| Compound | Symmetry | System | Method | Remark | Result |
|---|---|---|---|---|---|
| Si0.5Ge0.5(100), with OH on each dimer's Si and H on its Ge, on alternate sides of the row | - | gain peak (mostly the Ge-H stretch of GeH bonded to three Si) in the infrared difference spectrum (after less before, reacting groups only, field normal to the surface, 20 cm-1 line width) of the step O-H* + HfCl4 → O-HfCl3* + HCl, computational cell 1.2 nm² in area | r2SCAN+rVV10 | not checked against measurements; one random arrangement of the alloy; the product may have lower forms | ΔIIR gained per cell (equal-height single line) 16 km/mol |
| amorphous In-Ga-Zn-O (In:Ga:Zn = 5:1:6) | - | O atom (bonded to 3 In and 1 Ga; 3.88 Å from the defect) at interstitial H (charge -1; as H on metal; nearest metals Zn at 1.6 Å, In at 2.0 Å, Zn at 2.4 Å, Zn at 2.6 Å and Zn at 3.2 Å) | HSE06 on r2SCAN geometries | such values missed their lab check; a learned potential made the glass; usually not the lowest form at this charge; includes a lasting rearrangement of the glass | ¹⁷O NMR quadrupolar coupling parameter C_Q 2.06 MHz |
| C | Fd-3m | Nb on C's site, charge -1, spin 1, about Td symmetry, nucleus: Nb with 12 C at 1.90 to 2.59 Å, part of the defect and with the most spin | r2SCAN on HSE06 geometries | transition-metal guests' couplings missed their lab check; much of the isotropic part may be the PAW potential's error; the PAW potential put a test molecule's isotropic part far off; the orbital term is left out, and may be large; in a test radical the isotropic part was over 25% off the all-electron value | ⁹³Nb isotropic hyperfine coupling constant -122 MHz |
| amorphous indium gallium oxide with an atomic In:Ga ratio of 1:2 | - | O atom (bonded to 2 In and 1 Ga; 2.66 Å from the defect) at interstitial H (charge -1; as H on metal; nearest metals Ga at 1.6 Å, In at 1.9 Å, Ga at 2.9 Å, Ga at 3.3 Å and In at 3.6 Å) | r2SCAN | such values missed their lab check; a learned potential made the glass; usually not the lowest form at this charge | ¹⁷O NMR quadrupolar coupling parameter C_Q 3.55 MHz; quadrupole asymmetry parameter η 0.89 |
| Ga atom dissolved interstitially in amorphous ZrB2 | - | relaxation started from the biggest holes in the network, averaged over sites | r2SCAN | a learned potential made the glass | Bader charge of Ga at the transition state of the easiest hop -0.17 e; V_Bader(Ga) at the lowest-barrier saddle point 15.6 Å³; on-site magnetic moment of gallium at the saddle point of the lowest-activation-energy hop 0 μB; dNN(Ga) at the saddle point of the lowest-barrier hop 2.03 angstrom |
| ordered Hf0.5Zr0.5O2 | Pc | Al replacing Hf paired with Ti replacing Hf, polar orthorhombic phase, Hf and Zr in alternate (001) planes, charge -2, spin 1/2, about C1 symmetry, nucleus: Ti with 6 O at 1.98 to 2.19 Å, part of the defect and with the most spin | r2SCAN on HSE06 geometries | not checked against measurements | ⁴⁷Ti quadrupolar coupling constant 38.9 MHz |
| zirconium diboride | P6/mmm | Bi replacing B | optB86b-vdW on r2SCAN geometries | not checked against measurements; may not be converged with the cell's size | defect formation energy of dissolved Bi, chemical potentials fixed by bulk Bi and bulk B 9.82 eV |
| HI on Rh(111) at an initial Cp coverage of 1.9 nm⁻² | - | slab area 1.57 × 10⁻¹⁴ cm² per cell | rev-vdW-DF2 | - | Bader net charge Q_ads 0.08 e; work-function difference between the surface with and without the adsorbate -0.11 eV; highest harmonic vibrational frequency of the adsorbate 1794 cm⁻¹ |
| H–Ge(100)(2×1) with one Ge–H bond per dimer atom | - | band of the symmetric N-C stretch of CH3 bonded to N (one mode per cell) at the reacting site after the step Ge-H* + SiMe3(NMe2) → Ge-NMe2* + SiHMe3, computational cell 1.3 nm² in area | PBEsol | the product may have lower forms | average interatomic distance in the bonds that stretch 1.448 angstrom |
| SiO2 on Si0.75Ge0.25(110) pseudomorphic to Si | - | O atom (bonded to 1 B at 1.35 Å and 1 Si at 1.60 Å with an angle of 151°; bonded to the added B; 4.2 Å into the amorphous SiO2 from the interface) at a Si dangling bond (backed by three O) with B in place of the Si (charge 0; 4.1 Å into the amorphous SiO2 from the interface) in a stack | HSE06 ΔSCF | atoms' shifts narrowly missed their lab check; one small model of the interface | O 1s core-level shift relative to the same atom in the defect-free structure 0.26 eV |
| tetragonal BTO | - | Li replacing Ba, dopant-favourable growth limit, (Δμ_Li, Δμ_Ba) = (-3, -5.78) eV with respect to the elements | r2SCAN with HSE06 band edges | the perfect host is probably unstable at 0 K; not checked against measurements | defect formation energy at the valence band maximum (q = +1) 1.85 eV; defect formation energy at the valence band maximum (q = -1) 2.84 eV; formation energy ΔEf with the Fermi level at the center of the bandgap 1.19 eV |
| boron-doped In2O3 (Ia-3) with [B_In] = 1.9×10²¹ cm⁻³ (6.25% of that sublattice) | - | ordered neutral dopants, site CN = 6 (O neighbors), undoped-host lattice (r2SCAN), site sym. 1, w/o SOC | r2SCAN | not checked against measurements; another form is close in energy, and other methods may prefer it | dopant-induced energy shift of the lowest-lying state split from the valence-band edge -0.014 eV; spectral weight of the lowest sublevel of the split valence band edge 13 %; valence band edge shift due to doping (second split component from the bottom) 0.063 eV; spectral weight of the second-lowest sublevel of the split valence band edge 41 %; ΔE on doping of the third-lowest level into which the VB edge splits 0.308 eV; SW of the third-lowest valence-band-edge sublevel 8 % |
| reaction Ni(tmeda)Cl* + Al(C2H5)3Cl* → Ni(tmeda)(C2H5)Cl* + Al(C2H5)2Cl* on Al-terminated NiAl(100) | - | tmeda: tetramethylethylenediamine | r2SCAN+rVV10//rev-vdW-DF2 | the same calculation in rev-vdW-DF2 missed its lab check; close to its periodic image, so may depend on the cell's size; a much lower path may exist; only an estimate, as no saddle converged; further bonds break past the saddle | ΔE‡ from the separately adsorbed reactants 2.73 eV |
| gas-phase ion-pair formation e⁻ + La(NH2)(NMe2)2 → La(NMe2)2⁺ + NH2⁻ + e⁻ | - | - | PBE0-D3(BJ)//ωB97X-D3(BJ) | not checked against measurements | thermodynamic threshold energy at 0 K 7.92 eV |
| initially bare 4H-SiC(11-20) after adsorption of 11.2 H per nm² | - | removal of one surface atom as SiH4(g), periodic surface cell, 1.07 nm² in area | HSE06//r2SCAN+rVV10 | not checked against measurements; an upper bound | E_removal (easiest site found, any ligands from the surface) 7.61 eV |
| osmium | P63/mmc | Ga diffusion by exchange with a vacancy, on the Os sublattice, in a pair with one Os vacancy | PBEsol on r2SCAN geometries | not checked against measurements | barrier to migration parallel to the (001) plane 3.11 eV; Em (3D), upper bound 3.20 eV; E_saddle,max (solute hops) − E_min (solute–vacancy pair) 0.61 eV; solute–vacancy binding enthalpy at 0 K (positive when the pair is bound) 0.56 eV |
| an interstitial N2 molecule in amorphous In-Ga-Zn oxide (In:Ga:Zn = 5:1:3) | - | mean over sites beside voids | HISS | a learned potential made the glass; not checked against measurements; a lower hop is often missed; one hop doesn't show how mobile it is | lowest activation barrier ΔE‡ for single-step N2 migration (charge 0) 1.42 eV |
| amorphous In-Ga oxide (In:Ga = 3:1) | - | In atom (bonded to 6 O; 2.73 Å from the defect) at interstitial H (charge +1; as a hydroxyl; nearest metals Ga at 2.2 Å, In at 2.6 Å, In at 2.6 Å, In at 2.7 Å and In at 2.7 Å) | LAK on r2SCAN geometries | such values missed their lab check, which had only other elements; a learned potential made the glass | C_Q(¹¹⁵In) -148 MHz |
| (101)-oriented alpha-cristobalite SiO2 with a silanol number of 4.9 OH/nm2 (all single silanols) | - | reaction O-W(NtBu)2(NMe2)* + H2O2 → O-W(NtBu)2(OOH)* + HNMe2 (co-reactant's ligand exchange; following O-H* + W(NtBu)2(NMe2)2 → O-W(NtBu)2(NMe2)* + HNMe2; the grafted W is bonded to one O of the surface), simulation box cross-sectional area: 1.63 nm2 | HSE06-D3(BJ)//r2SCAN+rVV10 | - | calculated thin-slab Eg including surface states prior to reaction 5.08 eV; highest occupied orbital energy E_HOMO of the unreacted slab (vacuum level at zero) -6.15 eV; E_LUMO − E_vac of the slab before reaction -1.07 eV; calculated E_LUMO − E_HOMO of the thin slab in the TS configuration (surface states counted) 4.71 eV; calculated post-reaction bandgap of the thin slab with surface states included and any volatile product desorbed 4.98 eV; slab HOMO energy vs. vacuum after reaction (any gas-phase product removed) -6.58 eV |
| the aqueous cleavage of the Ge-Si bond of GeH3-SiH3 (a cluster model of SiGe) by HF2⁻ with NH4⁺ | - | 3 further explicit waters, etchant at 1 mol/L, its parts already together, direct path with no adduct | LC-ωPBE-D3(BJ)/SMD//B3LYP-D4 | this method missed its lab check; the change with temperature is unreliable; ωB97M-V's barriers for Ge and SiGe are far above those from measured etch rates | common logarithm of the transition-state theory (TST) rate per bond per second with 1 molar pre-associated etchant at 80 °C -13.8 |
| Ru(C2H5)F4(a) → Ru(C2H4)F4(a) + H(a) on RuAl(110)-Al/Ru | - | - | harmonic transition-state theory on rev-vdW-DF2 | this method missed its lab check on barriers | log10 of the forward rate constant in s⁻¹ at 200 °C 2.9; log10 of the forward rate constant in s⁻¹ at 300 °C 4.6; log10 of the forward rate constant in s⁻¹ at 400 °C 5.8; common logarithm of the rate constant of the back reaction in s⁻¹ per site, at 300 °C and unit coverages 0.8 |
| titanium nitride | Fm-3m | random distribution of Mo on the Ti sublattice, 6% of Ti sites, equivalent to 2.9 per 100 total lattice sites | PBEsol | - | shortest Mo–Mo distance 2.76 angstrom; d_min(Mo–Ti) 2.85 angstrom; d_min(Mo–N) 2.11 angstrom; shortest Ti–Ti distance 2.90 angstrom; d_min(Ti–N) 2.04 angstrom; shortest N–N distance 2.86 angstrom |
| aluminum nitride | - | Be replacing Al paired with Ti replacing Al, charge -1, spin 1/2, about Cs symmetry, nucleus: N with 3 Al at 1.87 Å and 1 Ti at 2.14 Å, 2.14 Å from the atom with the most spin | HSE06 | - | principal component of A(¹⁴N) with the smallest absolute value -0.97 MHz; nitrogen-14 hyperfine interaction tensor eigenvalue with the middle absolute value -4.08 MHz; A(¹⁴N) principal value (largest in magnitude) -4.28 MHz; core contribution to A_iso(¹⁴N) -0.22 MHz |
| SiH2I2* → SiH2I* + I* on O-precovered, Si-terminated Mo3Si(110) (17.0 O/nm²) | - | slab area 1.35 × 10⁻¹⁴ cm² per cell | rev-vdW-DF2 | this method missed its lab check on clean surfaces' barriers; the layer has a lower arrangement that the search missed; the surface itself rearranges; counts from the reactant's rearranged layer; the top may be too high, as its layer is in a higher form than the reactant's; the search may have missed a lower arrangement of the layer; may include a further rebuilding of the surface; any barrier to entering the layer is left out; only an estimate, as no saddle converged | transition-state energy relative to the gas-phase reactant 0.09 eV |
| heavily thallium-doped 3C-SiC (F-43m) with 1.56% silicon-site substitution (7.6×10²⁰ cm⁻³) | - | periodically repeated neutral dopants, lattice constants fixed at the undoped r2SCAN values, no SOC | r2SCAN | not checked against measurements; its carriers are neither clearly free nor bound; the valence band edge is ill-defined | shift of the lowest majority-spin VBM-derived level upon doping -0.184 eV; majority-spin spectral weight of the lowest VBM sublevel 50 %; energy shift on doping of the second-lowest component of the split valence band maximum in the majority-spin channel 0.191 eV; spectral weight of the 2nd-lowest sublevel of the split VB edge for majority spin 47 % |
| amorphous indium gallium oxide with an atomic In:Ga ratio of 2:1 | - | Ga atom (bonded to 5 O; 2.93 Å from the defect) at interstitial H (charge +1; as a hydroxyl; nearest metals In at 2.4 Å, In at 2.4 Å, In at 2.7 Å, Ga at 2.7 Å and Ga at 2.9 Å) | r2SCAN | such values missed their lab check; a learned potential made the glass | ⁷¹Ga NMR quadrupolar coupling parameter C_Q -10.6 MHz; quadrupole asymmetry parameter η 0.30 |
| rhodium silicide | Pnma | interstitial Cr (Cr_i) diffusion, b is the shortest and c the longest lattice vector | RPBE on r2SCAN geometries | not checked against measurements | migration barrier Em (∥ [010]) 0.88 eV; barrier to migration parallel to the (100) plane 1.08 eV; activation energy for migration in three dimensions 1.40 eV; transition-state solution energy of Cr, highest saddle, vs. elemental bulk Cr 3.93 eV |
| InP | F-43m | ordered alloy with Cd on 1 of 8 In sites, neutral In7CdP8 cell of symmetry F-43m, in tension along [111], other stresses relaxed | HSE06 on r2SCAN geometries | on a coarse k-mesh that may miss the band edges | HOMO–LUMO gap at the maximum r2SCAN stress (zero if the dopant introduces carriers) 0.00 eV |
| amorphous Ga-Zn oxide (Ga:Zn = 1:1) | - | O atom (neighbours Ga at 1.87 Å (which has 4 O), Zn at 1.90 Å (3 O), Zn at 1.97 Å (4 O), Zn at 2.15 Å (4 O); 2.75 Å from the defect) at an O vacancy (charge +2; the missing O was bonded to 4 Zn; nearest metals Zn at 2.3 Å, Zn at 2.5 Å, Zn at 2.7 Å, Zn at 2.7 Å and Ga at 3.3 Å) | LAK ΔSCF on r2SCAN geometries | not checked against measurements; a learned potential made the glass; without the cell's charged background, about 0.2 eV higher per unit of positive charge | O 1s chemical shift in binding energy, referenced to the average of all O sites in the defect-free film 0.61 eV |
| hydroxylated (-111) surface of monoclinic HfO2 (2.3 terminal OH/nm², 2.3 bridging OH/nm², 2.3 H2O/nm²) | - | C atom (in C4H10AlO; bonded to 3 H and Al) of the adsorbed product of the step O-H* + AlMe2(OiPr) → O-AlMe(OiPr)* + CH4, surface concentration Γ = 0.76 nm⁻² | PBEsol ΔSCF on r2SCAN+rVV10 geometries | its lab check passed, but had no case like this; the product may have lower forms | binding energy Eb of the carbon 1s level with respect to the vacuum level of the surface without adsorbates (calibrated to one measured line) 288.70 eV |
| amorphous gallium zinc oxide with an atomic Ga:Zn ratio of 5:1 | - | Ga atom (bonded to 4 O; 3.24 Å from the defect) at interstitial H (charge -1; as H on metal; nearest metals Ga at 1.6 Å, Zn at 1.9 Å, Ga at 3.0 Å, Ga at 3.2 Å and Ga at 3.2 Å) | r2SCAN | not checked against measurements; a learned potential made the glass; usually not the lowest form at this charge; without the cell's charged background, about 0.2 eV higher per unit of positive charge; with the core hole its sign may differ | Ga 1s BE shift (initial state only) vs. mean Ga BE of the defect-free film 0.08 eV; defect-induced initial-state shift in the Ga 1s binding energy of the same atom 0.06 eV |
| the gas-phase abstraction Co(EtCp)2 + CH3 → Co(cyclo[C(CHCH3)CHCHCHCH])(EtCp) + CH4 | - | - | r2SCAN-D4//ωB97X-D3(BJ) | the same calculation in ωB97M-V missed its lab check on transition metals' reaction enthalpies | molar reaction enthalpy ΔrH at T = 298 K -69.9 kJ mol⁻¹ |